Calculations on orthorhombic SnIrCuS4 (space group Imma) with DD-RSH-CAM yield a calculated smallest direct gap of 1.683 eV. With B3LYP, we obtain for CaAuF5 (space group P-1) (remark: doubtful: it relaxed to a cell whose proportions differ from the given one's by over 8%) a calculated smallest direct gap of 4.758 eV. Calculations on trigonal InScYN3 (space group P3m1) ((10-10)-plane biaxial strain: -0.75%) with hybrid DFT (HSE06) yield a calculated smallest direct gap of 3.118 eV. With MGGAC, we obtain for tetragonal ordered HgSe0.5Te0.5 (space group I-42d) a calculated smallest direct gap of 0.280 eV. Calculations on wurtzite ZnO (space group P63mc) with DD-r2SCANH yield a calculated smallest direct gap of 3.345 eV. Experiment gives ZnO (P63mc) a band gap of 3.44 eV. Calculations on rhombohedral CdBaO2 (space group R-3m) with PBE0 yield a calculated smallest direct gap of 4.291 eV. Calculations on tetragonal ordered Hg0.75Zn0.25S (space group I-42m) with DFT (r2SCAN) yield a calculated smallest direct gap of 0.370 eV. With HISS, we obtain for W3MoS4O4 (space group Pm) (-3% uniaxial strain along [100], other dimensions held) a calculated smallest direct gap of 2.134 eV. With WC+SOC, we obtain for InGaAl2P4 (space group P3m1) a calculated smallest direct gap of 1.020 eV. Calculations on InVO4 (space group Cmcm) (+0.75% biaxial strain in the (100) plane) with hybrid DFT (HSE06) yield a calculated smallest direct gap of 4.716 eV. With M06-SX, we obtain for orthorhombic barium zinc oxide (space group Cmcm) ((001)-plane biaxial strain: -1%) a calculated smallest direct gap of 4.296 eV. With hybrid DFT (HSE06), we obtain for rhombohedral AlGa3Zn2O8 (space group R-3m) ((0001)-plane biaxial strain: +1.5%) a calculated smallest direct gap of 4.593 eV. Calculations on rhombohedral ordered Sn0.25Si0.75 (space group R3m) ((0001)-plane biaxial strain: -0.8%) with GW (G0W0@HSE06) yield a calculated smallest direct gap of 1.258 eV. With r2SCAN+rVV10, we obtain for monoclinic Pb2Na2S3 (space group C2/m) a calculated smallest direct gap of 1.438 eV. Calculations on BaSrCa2Ge2 (space group Pmn21) with hybrid DFT (HSE06) yield a calculated smallest direct gap of 0.795 eV. Calculations on trigonal RhK2O2F (space group P-3m1) with hybrid DFT (HSE06) yield a calculated smallest direct gap of 3.752 eV. Calculations on monoclinic ordered Ge0.25Si0.75 (space group P2/m) with hybrid DFT (HSE06) yield a calculated smallest direct gap of 1.200 eV. Calculations on rhombohedral Sn2LiAgBr6 (space group R3) (lattice parameters set to NaLiSn2Br6 values) with r2SCAN+D3(BJ)-ATM yield a calculated smallest direct gap of 3.127 eV. Calculations on rhombohedral AlSc2YN4 (space group R-3m) with hybrid DFT (HSE06) yield a calculated smallest direct gap of 2.353 eV. With evGW@r2SCAN, we obtain for K3AuSe2 (space group R-3c) a calculated smallest direct gap of 4.645 eV. Calculations on monoclinic Zr2HfS2Se2Te2 (space group Cm) (biaxially strained by +2.4% in the (001) plane, cell otherwise fixed) with HISS (remark: doubtful) yield a calculated smallest direct gap of 0.416 eV. With hybrid DFT (HSE06), we obtain for Lu2OSeF2 (space group R-3m) (-2% biaxial strain in the (11-20) plane) a calculated smallest direct gap of 3.910 eV. Calculations on tetragonal lithium yttrium tetrafluoride (space group P4/mmm) with hybrid DFT (HSE06) yield a calculated smallest direct gap of 9.265 eV. As measured, LiYF4 (I41/a) has an optical gap of 10.5 eV (host band transition energy). With HSE12s, we obtain for orthorhombic LiNaK2SSe (space group Pmm2) ((100)-plane biaxial strain: -1%) a calculated smallest direct gap of 3.538 eV. Calculations on cubic CdSrNa2Cl6 (space group Fm-3m) with AK13 yield a calculated smallest direct gap of 6.066 eV. With hybrid DFT (HSE06), we obtain for trigonal TiLiNaF6 (space group P312) a calculated smallest direct gap of 7.071 eV. Calculations on tetragonal InB3N4 (space group P-4m2) with hybrid DFT (HSE06) yield a calculated smallest direct gap of 2.849 eV. With revTPSS, we obtain for Zr3SnO8 (space group P-43m) a calculated smallest direct gap of 3.935 eV. With r2SCAN+D4, we obtain for tetragonal CuCsI2 (space group P4/nmm) a calculated smallest direct gap of 1.247 eV. With DD-RSH-CAM, we obtain for rhombohedral GaYCO (space group R-3m) a calculated smallest direct gap of 2.718 eV. With GW (G0W0@PBE), we obtain for trigonal ordered Ga0.5Al0.5As (space group P3m1) a calculated smallest direct gap of 1.529 eV. With hybrid DFT (HSE06), we obtain for monoclinic Nb2Mg2O7 (space group C2/m) a calculated smallest direct gap of 5.136 eV.